DFT results

| formula | system | method | result |
|---|---|---|---|
| gaseous B(OiPr)3 | name: triisopropoxyborane | ωB97M-V//ωB97X-D3(BJ) | change in the cation's energy on relaxing from the neutral's geometry (the cation is rearranged) -1.08 eV |
| gaseous ReO2(OMe) | name: methoxodioxorhenium | ωB97M-V//ωB97X-D3(BJ) | change in the cation's energy on relaxing from the neutral's geometry -0.17 eV; change in the anion's energy on relaxing from the neutral's geometry -0.61 eV |
| gaseous Rh(SiH3)(CO)4 | name: tetracarbonyl(silyl)rhodium | ωB97M-V//ωB97X-D3(BJ) | change in the cation's energy on relaxing from the neutral's geometry -1.10 eV |
| gaseous SeBr | name: selenium monobromide | ωB97M-V//ωB97X-D3(BJ) | change in the cation's energy on relaxing from the neutral's geometry -0.09 eV; change in the anion's energy on relaxing from the neutral's geometry -0.11 eV |